Computed values

## InGaZnO<sub>4</sub> (amorphous), Ga atom (neighbours O at 1.87, 1.89, 2.05 and 2.12 Å; H at 1.56 Å; nearest metal Zn at 2.89 Å; 1.56 Å from the defect) at an O vacancy holding one H (charge -1; as H on metal; the missing O was bonded to 1 In and 3 Ga; nearest metals Ga at 2.0 Å, Ga at 2.2 Å, Ga at 2.5 Å, In at 2.5 Å and In at 2.9 Å)
HSE06 on r2SCAN geometries results
remark: such values missed their lab check; a learned potential made the glass; metals trap two of the electrons, and in HSE06 such forms are almost never as stable as charge +1
C_Q (e²qQ/h) of ⁷¹Ga: -28.1 MHz
EFG asymmetry parameter η: 0.62